Simulation summary

formula & case & functional & remark & fragmentation energy at 0 K [eV] \\
\hline
gas-phase dissociation SiHMe(OEt)2⁺ → SiMe(OEt)2 + H⁺ & - & ωB97M-V//ωB97X-D3(BJ) & not checked against measurements & 8.15 \\
the gas-phase dissociation CFCl2I⁺ → CFClI + Cl⁺ & - & ωB97M-V//ωB97X-D3(BJ) & not checked against measurements & 6.31 \\
unimolecular decomposition TaO$_2$F⁻ → O⁻ + TaOF in vacuum & - & ωB97M-V//ωB97X-D3(BJ) & not checked against measurements; spin-contaminated & 7.89 \\
gas-phase dissociation SiCl2(thf)⁺ → SiCl2⁺ + THF & thf: tetrahydrofuran & ωB97M-V//ωB97X-D3(BJ) & not checked against measurements & 2.93 \\
GaCl$_2$Br⁺ → Br⁺ + GaCl$_2$ in the gas phase & - & ωB97M-V//ωB97X-D3(BJ) & not checked against measurements & 4.36 \\
gas-phase dissociation GeMe3(SiMe3)⁺ → GeMe2(SiMe3) + CH3⁺ & - & ωB97M-V//ωB97X-D3(BJ) & not checked against measurements & 5.26 \\
gas-phase dissociation TaCl2(OEt)⁻ → TaCl(OEt) + Cl⁻ & - & ωB97M-V//ωB97X-D3(BJ) & not checked against measurements; a ground state's spin is unsure; spin-contaminated & 1.85 \\
the gas-phase dissociation PHF⁻ → PH + F⁻ & - & ωB97M-V//ωB97X-D3(BJ) & not checked against measurements & 2.48 \\
gas-phase dissociation Ru(allyl)Cl(CO)3⁺ → Ru(allyl)Cl(CO)2 + CO⁺ & - & ωB97M-V//ωB97X-D3(BJ) & not checked against measurements & 7.25 \\
AlH$_3$(AsH$_3$)⁺ → AlH$_3$⁺ + AsH$_3$ (gas phase) & - & ωB97M-V//ωB97X-D3(BJ) & not checked against measurements & 1.65 \\
removal of one neutral oxygen atom from MoOBr$_3$⁺ in vacuum to leave MoBr$_3$⁺ & - & ωB97M-V//ωB97X-D3(BJ) & not checked against measurements & 6.11 \\
BH$_2$(NH$_2$)⁺ → H⁺ + BH(NH$_2$) in the gas phase & - & ωB97M-V//ωB97X-D3(BJ) & not checked against measurements & 7.59 \\
gas-phase dissociation Y(OMe)⁺ → Y + OCH3⁺ (rearranged) & - & ωB97M-V//ωB97X-D3(BJ) & not checked against measurements; an atom's spin-orbit lowering may be too small & 6.19 \\
PtCl(CO)⁺ → PtCl⁺ + CO (gas phase) & - & ωB97M-V//ωB97X-D3(BJ) & not checked against measurements & 2.11 \\
removal of one neutral iodine atom from AlClI⁺ in vacuum to leave AlCl⁺ & - & ωB97M-V//ωB97X-D3(BJ) & not checked against measurements & 3.22 \\
gas-phase dissociation ZnEt2(NHMe2)⁺ → ZnEt(NHMe2)⁺ + C2H5 & - & ωB97M-V//ωB97X-D3(BJ) & not checked against measurements & 0.56 \\